Calculated properties

At the MACE-MPA-0 (machine-learned potential) level, YGaAlN₃ (Imm2, No. 44) shows an E_f of -0.8 eV per atom.

According to DFT-PBE, NiAsS₃ (C2/m, No. 12) (using the NiPS₃ cell parameters) has an electronic DOS in a window of about ±0.2 eV centered on the Fermi energy of 0.780 states/eV per atom.

According to DFT (r2SCAN), Ba₂FeVO₆ (Pmm2, No. 25) has an electronic DOS in a window of about ±0.2 eV centered on the Fermi energy of 0.178 states/eV per atom, a spin polarization around the Fermi energy of -25.68 % and a maximum atom-resolved spin moment of 3.580 Bohr magnetons.

At the DFT-PBE level, CoNiSi₄ (R3̄m, No. 166) (ε_biax = +3% in the (101̄0) plane) shows a unit-cell edge length a of 3.766 Å, a c-axis lattice parameter of 38.52 Å, a theoretical density of 4.723 g/cm^3, an average nearest-neighbor distance ⟨dNN⟩ of 2.322 Å, a minimum first-shell distance around Co of 2.308 Å and a longest Co–X distance (X = first-shell neighbor) of 2.376 Å.

According to rev-vdW-DF2, Na₄H₃F (Pm3̄m, No. 221) (+1% [110] uniaxial strain) has a ΔE vs. the undeformed cell of 0.232 meV/atom and an applied uniaxial stress (σ > 0 for tension) of 0.537 GPa.

At the DFT-PBE level, TaSiC₂ (P6₃mc, No. 186) shows a mean atomic volume of 12 Å³/atom.

According to DFT-PBEsol, Co4GeSi3 (R3) (+2% biaxial strain in the (0001) plane) has a strain perpendicular to the (0001) plane of -1.449 %.

According to PBE+U, cubic TiO₂ (Fm3̄m, No. 225) (remark: doubtful: it includes the strain energy of another functional's geometry) has an energy relative to the Pnma phase of 127.3 meV/atom.

At the PBE+D4 level, KAgI₂ (P3̄m1, No. 164) shows an orientationally averaged effective hole mass (harmonic average) of 0.811 m_0.

At the DFT (LDA) level, Ca₃SnI₈ (P3m1, No. 156) (using the Pb₃SnI₈ cell parameters) shows a calculated energy gap of 1.9 eV.

At the DFT-PBEsol level, ZrTiO₄ (Pc, No. 7) (+1.5% [100] uniaxial strain) shows a ΔE vs. the undeformed cell of 1.762 meV/atom and an applied uniaxial stress (σ > 0 for tension) of 3.698 GPa.

At the HSE06@PBE level, MgZnSiO₄ (Imma, No. 74) shows a calculated minimum vertical band gap of 5.207 eV.